Simulation summary

| formula | space group | system | functional | remark | density of states within about 0.4 eV of the Fermi level [states/eV per atom] |
|---|---|---|---|---|---|
| TiPtPd2 | P4/mmm | - | optB88-vdW | doubtful: the average over energy may be far from the value at the Fermi level itself, and can even change the other way | 0.700 |
| Y2AgSn | P4/mmm | Au substituting for Ag, 1 in 8 | optB88-vdW | - | 0.800 |
| delafossite CoPdO₂ | - | Cu_Pd, on 1 of 7 sublattice sites | r2SCAN meta-GGA | doubtful: the average over energy may be far from the value at the Fermi level itself, and can even change the other way | 0.189 |
| PdCuTe4 | P2/m | - | DFT-LDA | - | 0.535 |